DFT-PBEsol predicts that the monoclinic HfO2 (010) surface (10.3 Å film) has an ionization potential of 3.66 eV.
DFT (LDA) gives the (10-10) surface of Cu2GaAlO4 (space group P-3m1) (10.1 Å film) an ionization potential of 5.32 eV.